[harmonic transition-state theory on rev-vdW-DF2] reaction CuI* + Zn* → ZnI* + Cu* on Cu(111) (remark: this method missed its lab check on barriers; no saddle, and the path may rise further): log₁₀(k1/s⁻¹), forward step, per site with θ = 1 for each adsorbed reactant, T = 200 °C = 10.6, log₁₀(k1/s⁻¹), forward step, per site with θ = 1 for each adsorbed reactant, T = 300 °C = 11.1, log₁₀(k1/s⁻¹), forward step, per site with θ = 1 for each adsorbed reactant, T = 400 °C = 11.4, log10 kb (s⁻¹ per site, unit coverages) at 300 °C = 13.1
[harmonic transition-state theory on RPBE//rev-vdW-DF2] CCHC(C)CHCCHC* fragmentation step giving CCHC(C)CHC* + CHC* on an Ru(10-11) slab: 200 °C forward rate constant, log10(k/s⁻¹) = 3.0, 300 °C forward rate constant, log10(k/s⁻¹) = 4.9, 400 °C forward rate constant, log10(k/s⁻¹) = 6.2, log10 kb (s⁻¹ per site, unit coverages) at 300 °C = 2.5
[harmonic transition-state theory on RPBE//rev-vdW-DF2] elementary step HfI3* → HfI2* + I* on the Si-terminated (210) surface of HfSi (cell with b < c < a): 200 °C forward rate constant, log10(k/s⁻¹) = 7.5, 300 °C forward rate constant, log10(k/s⁻¹) = 8.4, 400 °C forward rate constant, log10(k/s⁻¹) = 9.0, log10 kb (s⁻¹ per site, unit coverages) at 300 °C = 11.6
[harmonic transition-state theory on r2SCAN+rVV10//rev-vdW-DF2] the reaction CCCC* → CCC* + C* on Al-terminated Al3Ti(110) (remark: the same calculation in rev-vdW-DF2 missed its lab check on barriers; the surface itself rearranges): 200 °C forward rate constant, log10(k/s⁻¹) = 7.7, 300 °C forward rate constant, log10(k/s⁻¹) = 8.7, 400 °C forward rate constant, log10(k/s⁻¹) = 9.4, log10 kb (s⁻¹ per site, unit coverages) at 300 °C = 0.6
[harmonic transition-state theory on RPBE//rev-vdW-DF2] the reaction AlH2(Me-amd)* → AlH2* + Me-amd* on Al-terminated θ-CuAl2(001), Me-amd: N,N'-dimethylacetamidinate (remark: DFT didn't follow the whole path): 200 °C forward rate constant, log10(k/s⁻¹) = 10.9, 300 °C forward rate constant, log10(k/s⁻¹) = 11.6, 400 °C forward rate constant, log10(k/s⁻¹) = 12.1, log10 kb (s⁻¹ per site, unit coverages) at 300 °C = 7.1, reactive sticking coefficient at 300 °C (log10) = -4.4
[harmonic transition-state theory on RPBE//rev-vdW-DF2] the reaction AlF* → Al* + F* on Mo(110): 200 °C forward rate constant, log10(k/s⁻¹) = -2.4, 300 °C forward rate constant, log10(k/s⁻¹) = 0.2, 400 °C forward rate constant, log10(k/s⁻¹) = 2.0, log10 kb (s⁻¹ per site, unit coverages) at 300 °C = 9.1, reactive sticking coefficient at 300 °C (log10) = 0.0
[harmonic transition-state theory on optB88-vdW//rev-vdW-DF2] surface dissociation of adsorbed Si2 to 2 adsorbed Si atoms on the aluminum-terminated (110) facet of Al3Ta (remark: the same calculation in rev-vdW-DF2 missed its lab check on barriers): 200 °C forward rate constant, log10(k/s⁻¹) = 5.3, 300 °C forward rate constant, log10(k/s⁻¹) = 6.6, 400 °C forward rate constant, log10(k/s⁻¹) = 7.6, log10 kb (s⁻¹ per site, unit coverages) at 300 °C = 12.1
[harmonic transition-state theory on optB88-vdW//rev-vdW-DF2] CH3CH(CH3)CH3* → CH3CH(CH2)CH3* + H* on the Al-terminated RuAl(100) surface (remark: the same calculation in rev-vdW-DF2 missed its lab check on barriers): 200 °C forward rate constant, log10(k/s⁻¹) = -3.1, 300 °C forward rate constant, log10(k/s⁻¹) = -0.5, 400 °C forward rate constant, log10(k/s⁻¹) = 1.3, log10 kb (s⁻¹ per site, unit coverages) at 300 °C = -0.5, reactive sticking coefficient at 300 °C (log10) = -11.9